compound & space group & case & theory & remark & result \\
\hline
monoclinic Sn$_5$Te$_6$ & C2/m, No. 12 & - & r²SCAN & - & shear modulus 16 GPa; Young's modulus 42 GPa \\
trigonal Bi$_2$Mg$_4$O$_9$ & P-3c1, No. 165 & Li at an interstitial site (Li$_{\mathrm{i}}$) & r²SCAN & may include the filling of a band & binding energy of one added Li atom 2.02 eV; voltage for one added Li atom 2.02 V \\